Computed values

Within r²SCAN with HSE06 band edges, As at the N position in gallium nitride is found to have a minimum stable charge state of 0.00 e.
Within DD-RSH-CAM, P in an interstitial position in indium nitride (remark: a lower state may be missing; this method missed its lab check) is found to have a minimum stable charge state of 0.00 e.
F in an interstitial position in B-tantalum pentoxide was studied in DD-RSH-CAM (remark: a lower state may be missing; this method missed its lab check), where its minimum stable charge state equals -1 e.
Cu at the Al position in YAl3N4 (Cm) (an ordered alloy, on the 2a site with 4 N neighbours at a mean 1.96 Å) was studied in r²SCAN with HSE06 band edges (remark: this method missed its lab check), where its minimum stable charge state equals -2 e.
Within HSE, Ag on Si's site in 3C-SiC (F-43m) (remark: a charge may not be stable) is found to have a minimum stable charge state of -2 e.
Within r²SCAN with HSE06 band edges, Ce at the Hf position in o-hafnium oxide (Pca2_1) (remark: the carriers may be the host's own; a charge may not be stable; a further charge may be stable; not checked against measurements) is found to have a minimum stable charge state of -2 e.
Within DD-RSH-CAM, Pd in an interstitial position in alpha-alumina (R-3c) (remark: a further charge may be stable; a lower state may be missing; this method missed its lab check) is found to have a minimum stable charge state of -2 e.
Within r²SCAN with HSE06 band edges, N in an interstitial position in cubic calcium fluoride (remark: a lower state may be missing; the guest may have taken a host atom's site) is found to have a minimum stable charge state of -3 e.